the gas-phase ion-pair formation e⁻ + IrCl → Ir⁺ + Cl⁻ + e⁻
functional: PBE0-D3(BJ)//ωB97X-D3(BJ)
remark: not checked against measurements; a ground state's spin is unsure
0 K thermochemical limit for the reaction: 8.83 eV

gas-phase dissociative ionization e⁻ + Zr(MeCp)Me → Zr(MeCp)⁺ + CH3 + 2 e⁻
functional: r2SCAN-D4//ωB97X-D3(BJ)
remark: not checked against measurements
0 K thermochemical limit for the reaction: 8.22 eV

gas-phase dissociative ionization e⁻ + Hdmamp → CH3C(CH2)(CH3)OH + NMe2⁺ + 2 e⁻, parent molecule: 1-dimethylamino-2-methyl-2-propanol
functional: r2SCAN-D4//ωB97X-D3(BJ)
remark: a ground state's spin is unsure; the ion is taken intact, though it has a lower isomer
0 K thermochemical limit for the reaction: 11.56 eV

gas-phase ion-pair formation e⁻ + Zn(NMe2) → Zn⁺ + NMe2⁻ + e⁻
functional: r2SCAN-D4//ωB97X-D3(BJ)
remark: not checked against measurements
0 K thermochemical limit for the reaction: 9.46 eV

gas-phase ion-pair formation e⁻ + SiMe2(iPr) → SiMe2⁻ + iPr⁺ + e⁻
functional: r2SCAN-D4//ωB97X-D3(BJ)
remark: not checked against measurements
0 K thermochemical limit for the reaction: 9.17 eV

gas-phase dissociative ionization e⁻ + ReO2(OMe) → ReO2 + OCH3⁺ (rearranged) + 2 e⁻
functional: PBE0-D3(BJ)//ωB97X-D3(BJ)
remark: not checked against measurements
0 K thermochemical limit for the reaction: 11.98 eV

gas-phase ion-pair formation e⁻ + AlMeEt → AlMe⁺ + C2H5⁻ + e⁻
functional: B2GP-PLYP-D3(BJ)//ωB97X-D3(BJ)
remark: not checked against measurements
0 K thermochemical limit for the reaction: 9.64 eV

the gas-phase dissociative ionization e⁻ + SnH(OMe) → Sn(OMe)⁺ + H + 2 e⁻
functional: ωB97M-V//ωB97X-D3(BJ)
remark: not checked against measurements
0 K thermochemical limit for the reaction: 9.09 eV